DFT results

At the r²SCAN+rVV10 level, H-terminated Si(111) (one H per top Si atom) with 5.2 HF per nm² adsorbed (1.15 nm² cell) (remark: a rebuilt layer, which a real surface needn't reach) shows a ⟨q<sub>Bader</sub>⟩ before modification, lifted surface Si bonded to 3 added F of -0.01 e, a mean q<sub>Bader</sub>(Si) after modification, lifted surface Si bonded to 3 added F atoms of 2.13 e, a bond length d<sub>avg</sub> before modification (unbroken backbonds to Si neighbors, lifted surface Si coordinated to 3 added F) of 2.346 Å and a post-modification mean bond distance of intact back bonds to Si for lifted surface Si coordinated by 3 added F of 2.334 Å.
According to LAK on r²SCAN geometries, an O atom (bonded to 1 In and 2 Ga; to 3 Ga without the defect; 3.52 Å from the defect) at an O vacancy holding two H (charge +2; as one H on metal and a hydroxyl; the missing O was bonded to 3 Ga; nearest metals Ga at 1.8 Å, Ga at 2.1 Å, Ga at 2.1 Å, Ga at 3.1 Å and Ga at 3.6 Å) in a-In-Ga-O (cation ratio In:Ga = 1:5) (remark: such values missed their lab check; a learned potential made the glass) has a ¹⁷O quadrupolar coupling constant C_Q of -4.30 MHz.
At the r²SCAN+rVV10 level, the short-circuited Rh/PbZr<sub>0.5</sub>Ti<sub>0.5</sub>O<sub>3</sub>/Rh heterostructure (tetragonal P4mm film, all layers (001)-oriented) (17 cation planes thick, ending in PbO, ordered alloy, fcc Rh strained to fit the film, single domain, at the interface that the polarization points toward) (remark: not checked against measurements; the electrode is strained by up to 6.0%; an interface reacted) shows an O(film)–Rh(electrode) contacts per unit interface area of 3.1 per nm², a shortest O(film)–Rh(electrode) distance of 2.00 Å, an average O(film)–Rh(electrode) bond length of 2.00 Å, a Pb(film)–Rh(electrode) contacts per unit interface area of 25.2 per nm², a shortest Pb(film)–Rh(electrode) distance of 2.76 Å and an average Pb(film)–Rh(electrode) bond length of 3.03 Å.
According to HSE06 ΔSCF, a Ga atom (bonded to 3 N at 1.87 to 1.89 Å; 3.2 Å from the defect's centre; 1.1 Å into the GaN from the interface at the Ga face (0001) of GaN) at an O vacancy with added H (charge +1; 0.9 Å into the amorphous SiO2 from the interface at the Ga face (0001) of GaN) in a stack of SiO2 on the polar faces of GaN (remark: atoms' shifts narrowly missed their lab check; one small model of the interface) has an E<sub>B</sub>(Ga 2p, with defect) − E<sub>B</sub>(Ga 2p, same atom without defect) of 0.71 eV.